DFT results

When gaseous Fe(OAc)2⁻ (quartet, rearranged, anion of: bis(acetato)iron) is calculated with ωB97X-D3(BJ), the Fe-O distance (min.) is 1.895 Å.
We ran HSE06 on r2SCAN+rVV10 geometries on an isolated slab with 6 metal-atom layers built from bulk ferroelectric Pca21 Hf$_{0.5}$Zr$_{0.5}$O$_2$ in the (010) orientation (polar axis: c, ordering: alternate Hf and Zr planes, adsorbate loading per face: 1 HF per 27 Å²) (remark: not checked against measurements; sensitive to the arrangement of H; the k-mesh can miss a band edge) and found that its bulk-referenced electron affinity (average of the two surfaces) is 3.41 eV.
When V2H (space group C2/m) (r2SCAN structure, axes b < a < c) is calculated with HSE06 + Boltzmann transport with a constant mean free path (remark: not checked against measurements; the lattice has imaginary phonons at 295 K in one or more functionals), the transverse Lorentz-force magnetoresistance Δρ/ρ (mean over three axes, B × MFP = 100 T nm) is 0.54 %, the transverse Lorentz-force magnetoresistance Δρ/ρ (mean over three axes, B × MFP = 1000 T nm) is 19 %, the orbital contribution to the longitudinal magnetoresistance at Bλ = 100 T nm, averaged over x, y and z is 0.28 % and the orbital contribution to the longitudinal magnetoresistance at Bλ = 1000 T nm, averaged over x, y and z is 10 %.
We ran HSE06 hybrid DFT on a B$_\text{Si}$-P$_\text{Si}$ pair in beta-N$_4$Si$_3$ (space group #176) (charge +1, spin 1/2, about C1 symmetry, nucleus: P with 4 N at 1.65 to 1.67 Å, part of the defect, 4.1 Å from the atom with the most spin) (remark: the isotropic part lacks core polarization) and found that its ³¹P isotropic hyperfine interaction a$_{iso}$ is -4.17 MHz and its dipolar ³¹P hyperfine coupling T (A∥ = A$_{iso}$ + 2T) is 0.35 MHz.
We ran PBEsol on HSE06 geometries on Cu on Zn's site in wurtzite ZnO (space group P63mc) (charge 0, spin 1/2, about Cs symmetry, nucleus: Cu with 4 O at 1.89 to 2.01 Å, part of the defect and with the most spin) (remark: transition-metal guests' couplings missed their lab check; not a gapped ground state in this method; much of the isotropic part may be the PAW potential's error; its structure isn't quite that of the measured centre; the orbital term is left out, and may be large) and found that its A$_{iso}$(⁶³Cu) is -158 MHz.
When the Frank partial at the edge of a vacancy-type faulted loop in cubic GaSb (space group #216) (partial with b = 1/3⟨111⟩ bounding a (111) stacking fault, ξ ∥ ⟨110⟩, lowest-energy core of those found, dipole supercell with cores 18 Å apart) is calculated with r2SCAN meta-GGA (remark: not checked against measurements), the length of the most compressed Ga-Sb bond, Sb core is 2.60 Å, the largest Ga–Sb bond distance at the Sb core is 2.86 Å, the minimum Sb-Sb bond length at the Sb core is 2.92 Å and the maximum Sb–Sb bond length at the Sb core is 3.25 Å.
When gaseous SnMe3(OMe) (name: methoxotrimethyltin) is calculated with ωB97M-V without VV10//ωB97X-D3(BJ) (remark: not checked against measurements), the mean static electronic polarizability volume α′ is 14.1 Å^3.
We ran harmonic transition-state theory on r2SCAN+rVV10//rev-vdW-DF2 on bond scission in SiHN(C(CH$_3$)(NCH(CH$_3$)$_2$))(CH(CH$_3$)$_2$)* giving iPr-amd* + SiH* on NiSi(111) with mixed Ni/Si termination (iPr-amd: N,N'-diisopropylacetamidinate) (remark: the same calculation in rev-vdW-DF2 missed its lab check on barriers; the surface itself rearranges; the saddle has no imaginary mode on a rigid slab) and found that its log10 of the rate constant of the forward reaction in s⁻¹ at 200 °C is 7.0, its log10 of the rate constant of the forward reaction in s⁻¹ at 300 °C is 7.9 and its log10 of the rate constant of the forward reaction in s⁻¹ at 400 °C is 8.6.
We ran r2SCAN-D4//ωB97X-D3(BJ) on gaseous Ni(NH2)⁺ (triplet, cation of: amidonickel) (remark: the singlet is spin-contaminated, so the true gap is probably about twice this) and found that its singlet–triplet splitting ΔE$_{ST}$ (singlet minus triplet, no ZPE) is 0.33 eV.
We ran r2SCAN-D4/SMD//B3LYP-D4 on the cleavage of the Si–O bond by aqueous NH$_2$O⁻ in the Si(OSiH$_3$)F$_2$-OSiH$_3$ cluster model of SiO$_2$ (plus 3 explicit H2O, etchant conc. 1 M, proceeding associatively) (remark: this method missed its lab check) and found that its relative Gibbs energy of the pre-reactive complex (25 °C, separated reactants as zero) is 22.8 kJ/mol, its relative Gibbs energy of TS1 (Si-O bond forming and H transfer, 25 °C, separated reactants taken as zero) is 26.9 kJ/mol, its ΔG(INT1, adduct) at 25 °C relative to separated reactants is -58.0 kJ/mol, its ΔG$_{TS2}$ relative to the free reactants (Si-O bond forming, T = 25 °C) is -18.0 kJ/mol, its Gibbs free energy change from the separated reactants to the second intermediate, an adduct, at 25 °C is -38.1 kJ/mol and its Gibbs free energy change from the isolated reactants to transition state 3 (silicon–oxygen bond scission) at 25 °C is 3.7 kJ/mol.
When gaseous Nb(NtBu) (name: (tert-butylimido)niobium) is calculated with ωB97M-V//ωB97X-D3(BJ) (remark: not checked against measurements), the IP_vert is 6.27 eV, the adiabatic ionization energy is 6.26 eV, the EA_v is 0.88 eV, the EA_ad is 0.93 eV and the vertical electron detachment energy of the anion is 0.93 eV.
We ran r2SCAN meta-GGA on polar o-HfO$_2$ with 6.25% of the cations replaced by Sc and 1.56% of the O sites left vacant as compensation (Hf$_{30}$Sc$_2$O$_{63}$ SQS (one configuration), (001) film, in-plane strain +3% biaxial, single domain, long axis labelled 1, polarization axis labelled 3 with its sense taken from the fluorite parent) (remark: not checked against measurements) and found that its piezoelectric charge constant d$_{33}$,f of a clamped film, perpendicular to the film plane is -8.30 pm/V.
We ran ωB97X-D3(BJ) on gaseous TeHBr (name: bromohydridotellurium) and found that its Te Hirshfeld charge is 0.11 e, its H Hirshfeld charge is 0.01 e and its Br Hirshfeld charge is -0.12 e.
We ran r2SCAN-D4//PBE0-D3(BJ) on the gas-phase reaction YF2 → YF + F (remark: not checked against measurements) and found that its enthalpy of bond dissociation at 298 K is 637.4 kJ/mol.
We ran r2SCAN meta-GGA on one extra H2O molecule (intact or dissociated into two OH groups) in amorphous In-Ga-Zn-O (In:Ga:Zn = 5:1:3) (at a site beside a void where it rests at charge 0 as two hydroxyls, with O bonded to In at 2.09 Å, In at 2.21 Å, and O bonded to Zn at 2.06 Å, In at 2.16 Å, In at 2.45 Å) (remark: a learned potential made the glass; not checked against measurements, and a related check on crystals missed; one site in one model; includes a lasting rearrangement of the glass) and found that its energy of the hydroxyl pair with respect to the undissociated molecule is -1.03 eV.
We ran DFT-LDA on rock salt GaN with Zn on 16.7% of the cation sites and Nb on 8.33% of the cation sites (stress-free, one quasi-random Ga36Zn8Nb4N48 cell) (remark: not checked against measurements) and found that its a is 4.229 Å.